With TASK, we obtain for a V_O–N complex near the m-HfO2(001)/a-SiO2 interface (distance from interface 1 into the amorphous SiO2: 0.6 Å) (remark: one site in one model; a metastable level in HSE06; the same calculation in HSE06 missed its lab check) a (0/-1) charge transition level above the VBM of monoclinic HfO2 of 1.52 eV.

Calculations on gaseous VCp2 (name: bis(cyclopentadienyl)vanadium) with binary-encounter-Bethe (BEB) theory on G0W0 levels//ωB97X-D3(BJ) (remark: not checked against measurements) yield a total electron impact ionisation cross-section at 8 eV of 0.229 Å², a total electron impact ionisation cross-section at 10 eV of 1.39 Å², a total electron impact ionisation cross-section at 12 eV of 3.09 Å², a total electron impact ionisation cross-section at 15 eV of 6.39 Å², a total electron impact ionisation cross-section at 20 eV of 12.4 Å² and a total electron impact ionisation cross-section at 30 eV of 21.0 Å².

Calculations on the band of the antisymmetric C-H stretch of CH3 bonded to Si (2 modes per cell) at the reacting site after the step SiH3CH3(g) → SiH2CH3* + H* (at the two atoms of one dimer (bare Si and bare Si)) on clean (001) surface of Si0.25Ge0.75, 2×1-reconstructed (slab model with a cell area of 2.5 nm²) with PBEsol (remark: not checked against measurements; the product may have lower forms; rough, from few k-points) yield an IR intensity per cell summed over both in-plane directions of 3.4 km/mol.

Calculations on a Ga atom (bonded to 4 O at 1.82 to 1.88 Å) in amorphous Ga-Zn-O with Ga:Zn = 1:2 (defect-free quenched configuration #3) with r2SCAN (remark: such values missed their lab check; a learned potential made the glass; the sign means little, as η is near 1) yield a gallium-71 quadrupolar coupling C_Q of -15.4 MHz and an EFG asymmetry parameter η of 0.96.

Calculations on WSi2 (tungsten silicide) [No. 139] (at stoichiometry) with RPBE + transition-state theory with r2SCAN vibrations (remark: the same calculation in r2SCAN missed its lab check on diffusion in compounds; a lower path may exist; may not be converged with the cell's size) yield an Arrhenius activation energy of the c-axis mass-transport diffusion coefficient of complete formula units (not a tracer coefficient) at 300 °C of 7.90 eV, a base-10 logarithm of the formula-unit diffusion coefficient for net, non-tracer transport parallel to c, in cm²/s, at 100 °C of -104.2, a base-10 logarithm of the formula-unit diffusion coefficient for net, non-tracer transport parallel to c, in cm²/s, at 300 °C of -67.0 and a base-10 logarithm of the formula-unit diffusion coefficient for net, non-tracer transport parallel to c, in cm²/s, at 400 °C of -56.6.

With RPBE, we obtain for Nb grain-boundary diffusion in fcc Rh along the Σ5 (310)[001] symmetric tilt boundary (remark: the same calculation in r2SCAN missed its lab check) a Q along [1-30] (formation + migration) of 1.61 eV.

Calculations on an O atom (bonded to 3 In and 1 Zn; 3.55 Å from the defect) at an O vacancy holding one H (charge -1; as H on metal; the missing O was bonded to 1 In and 3 Zn; nearest metals Zn at 2.2 Å, Zn at 2.2 Å, Zn at 2.2 Å, In at 2.3 Å and Zn at 2.7 Å) in amorphous In-Zn-O with In:Zn = 1:1 with HSE06 on r2SCAN geometries (remark: such values missed their lab check; a learned potential made the glass; it may ionize in a larger cell; metals trap two of the electrons, and in HSE06 such forms are almost never as stable as charge +1) yield a ¹⁷O quadrupole coupling constant (C_Q) of 3.28 MHz.

With harmonic transition-state theory on optB88-vdW//rev-vdW-DF2, we obtain for SiH2Cl2* ⟶ SiH2Cl* + Cl* on a 5.1 nm⁻² F-precovered, Si-terminated PtSi(011) surface (b < a < c) (periodic surface cell of 1.58 square nanometres) (remark: the same calculation in rev-vdW-DF2 missed its lab check on clean surfaces' barriers; the surface itself rearranges; the layer rearranges into a higher form than its reference, and a lower one may exist) a base-10 logarithm of the per-site reverse rate constant in s⁻¹ at 300 °C and unit coverages of 2.7.

With PBEsol, we obtain for the band of the O-H stretch of OH bonded to Ga and Hf (one mode per cell) at the reacting site after the step Hf-O-H* + GaMe3 → Hf-O-GaMe2* + CH4 (earlier: HfCl4 binds at O-H and loses Cl as HCl, then H2O replaces the grafted group's Cl with OH, releasing HCl (three times)) on Q³ α-cristobalite SiO2(101) surface (4.9 SiOH nm⁻²) (slab model with a cell area of 1.6 nm²) (remark: the product may have lower forms) an average length of the stretching bonds of 0.968 Å.

Calculations on the aqueous cleavage of the Si-O bond of Si(OH)3-OH by water (helped by NH3) (3 further explicit waters, etchant at 1 mol/L, associative path) with r2SCAN-D4/SMD//B3LYP-D4 (remark: this method missed its lab check) yield a G_rel of the reactant complex (RC) at 25 °C, with the infinitely separated reactants set to zero of 9.2 kJ mol⁻¹, a relative Gibbs energy of TS1 (Si-O formation, 25 °C, separated reactants taken as zero) of 54.9 kJ mol⁻¹, a G(first intermediate, adduct) − G(separated reactants) at 25 °C of 45.5 kJ mol⁻¹, a Gibbs free energy change from the separated reactants to the second intermediate, an adduct, at 25 °C of 37.2 kJ mol⁻¹, a Gibbs free energy of the third intermediate (adduct) relative to the separated reactants at 25 °C of 45.8 kJ mol⁻¹ and a TS4 Gibbs energy ΔG referenced to the separate reactants at 25 °C (Si–O bond rupture) of 58.0 kJ mol⁻¹.

With optB86b-vdW, we obtain for a bilayer of GaSe-type GaInS2 (S-In-Ga-S from the bottom) on SnSe2 in AbC AccA stacking (sites lettered from the bottom, anions in capitals, strained to a common lattice) (remark: not checked against measurements) an absolute VBM position (referenced to the vacuum above) of -5.687 eV and an E_C − E_vac,top of -5.042 eV.

Calculations on Al(CH3CH(CH2)CH3)Cl* → AlCl* + CH3CH(CH2)CH3* on the Al-terminated Ni2Al3(10-11) surface with rev-vdW-DF2 (remark: this method puts whole depositions too far uphill) yield a reaction energy relative to isolated adsorbed species, without coadsorbate interactions of -0.38 eV.

Calculations on a single Sn adatom on Os(0001) with RPBE (remark: the same calculation in r2SCAN+rVV10 missed its lab check on barriers) yield an adatom migration barrier for hopping in the most favorable direction of 0.098 eV.

With DD-PBE0 on HSE06 geometries, we obtain for a nitrogen interstitial complexed with a boron substitutional on aluminum in 2H-aluminium nitride (charge +2, spin 1/2, about Cs symmetry, nucleus: N with 1 N at 1.40 Å and 3 Al at 1.90 to 2.09 Å, 1.4 Å from the atom with the most spin) an isotropic hyperfine parameter A_iso of ¹⁴N of 1.75 MHz, a ¹⁴N anisotropic hyperfine constant b (A∥ = a + 2b) of 8.09 MHz, a ¹⁴N nuclear quadrupole coupling constant of 5.28 MHz and an atomic spin population (Voronoi partitioning) of 0.140 electrons.

With LAK on r2SCAN geometries, we obtain for an O atom (bonded to 3 In and 1 Ga; 3.38 Å from the defect) at an O vacancy with one H 2.4 Å away (charge -1; as H on metal; the missing O was bonded to 1 In and 2 Ga; the metals nearest to the vacant site are Ga at 1.3 Å, In at 1.9 Å, Ga at 2.2 Å, Ga at 3.6 Å and In at 3.6 Å) in amorphous In-Ga-O with In:Ga = 1:1 (remark: such values missed their lab check; a learned potential made the glass; metals trap two of the electrons, and in HSE06 such forms are almost never as stable as charge +1) a ¹⁷O quadrupole coupling constant (C_Q) of 1.16 MHz.

Calculations on a Ga atom (bonded to 4 O; 3.78 Å from the defect) at an O vacancy (charge +2; the missing O was bonded to 1 In and 2 Ga; nearest metals Ga at 2.3 Å, Ga at 2.4 Å, In at 2.6 Å, Zn at 2.8 Å and Ga at 3.1 Å) in amorphous InGaZnO_x (In/Ga/Zn molar ratio 2/3/1) with HSE06 on r2SCAN geometries (remark: such values missed their lab check; a learned potential made the glass; includes a lasting rearrangement of the glass; the sign means little, as η is near 1) yield a gallium-71 quadrupolar coupling C_Q of 18.8 MHz.

Calculations on a ruthenium substitutional on titanium in antiferrodistortive strontium titanium trioxide (charge +1, spin 3/2, about C1 symmetry, nucleus: O with 1 Ru at 1.94 Å, 1 Ti at 2.01 Å and 2 Sr at 2.67 to 2.74 Å, 1.94 Å from the atom with the most spin) with HSE06 (remark: some of the distortion may be the host's own) yield a p contribution to the site's PAW-sphere spin magnetisation of 0.091 electrons.

Calculations on COOH on Ru(10-15) with 1.2 dmpd nm⁻² preadsorbed (1.69 nm² cell, dmpd: 2,4-dimethylpentadienyl) with rev-vdW-DF2 (remark: this method missed its lab check on clean surfaces; the clean surface's cell may differ in width) yield a change in adsorption energy relative to the clean surface (positive = weaker binding) of 0.05 eV.

Calculations on an SnS-type monolayer of GeSe (at +4% biaxial strain, in a form that is relaxed from a start with the two planes slid opposite ways, and the metals close together between the chalcogens, on the polar form's lattice) with PBEsol (remark: not checked against measurements; the gap closes, so it's sensitive to the k-mesh) yield a ΔE vs. the polar structure of 114.41 meV per 4-atom cell.

Calculations on an O atom (neighbours Ga at 1.83 Å (which has 4 O), Ga at 1.89 Å (4 O), Ga at 2.14 Å (5 O); 1.45 Å from the defect) at an O vacancy (charge +2; the missing O was bonded to 1 In and 2 Ga; nearest metals Ga at 1.7 Å, Ga at 2.3 Å, In at 2.5 Å, Ga at 3.0 Å and Ga at 3.2 Å) in amorphous In-Ga oxide (In:Ga = 1:5) with HSE06 ΔSCF on r2SCAN geometries (remark: not checked against measurements; a learned potential made the glass; without the cell's charged background, about 0.2 eV higher per unit of positive charge) yield an O 1s binding energy relative to the average for oxygen in the defect-free film of 0.02 eV.

Calculations on grain-boundary diffusion of S along the Σ11 (113)[1-10] symmetric tilt boundary of fcc Ir with RPBE (remark: the same calculation in r2SCAN missed its lab check) yield a ΔE_sub of S relative to the most stable S state there of 0.00 eV, an energy of the S–vacancy pair on the Ir lattice sites above the S ground-state configuration there of 0.54 eV and an energy difference between the S interstitial or interstitialcy and the most stable state of S there of 1.30 eV.

With HSE06 ΔSCF on r2SCAN geometries, we obtain for a Ga atom (neighbours O at 1.84, 1.86, 2.08 and 2.18 Å; H at 1.54 Å; nearest metal Ga at 3.08 Å; 1.54 Å from the defect) at an O vacancy with two H 3.5 and 4.1 Å away (charge 0; as two H on metals; the missing O was bonded to 1 In and 2 Ga; the metals nearest to the vacant site are Ga at 2.0 Å, In at 2.0 Å, Ga at 2.3 Å, In at 3.0 Å and In at 3.5 Å) in amorphous In-Ga-O with In:Ga = 1:2 (remark: not checked against measurements; a learned potential made the glass) a Ga 2p binding energy relative to the average for gallium in the defect-free film of -0.18 eV.

With r2SCAN, we obtain for an O atom (bonded to 2 Ga and 1 Zn; 3.02 Å from the defect) at an O vacancy holding one H (charge +1; as H on metal; the missing O was bonded to 2 Ga and 1 Zn; nearest metals Ga at 1.8 Å, Zn at 2.1 Å, Ga at 2.8 Å, Zn at 2.9 Å and Ga at 3.2 Å) in amorphous Ga-Zn-O with Ga:Zn = 1:1 (remark: such values missed their lab check; a learned potential made the glass) a ¹⁷O quadrupole coupling constant (C_Q) of 5.78 MHz and an EFG asymmetry parameter η of 0.38.

Calculations on a vacancy on the oxygen sublattice complexed with an aluminum substitutional on silicon in zircon-type ZrSiO4 (charge +2, spin 1/2, about C1 symmetry, nucleus: Si with 4 O at 1.61 to 1.68 Å, 3.31 Å from the atom with the most spin) with DD-PBE0 on HSE06 geometries yield an atomic spin population (Voronoi partitioning) of 0.000 electrons.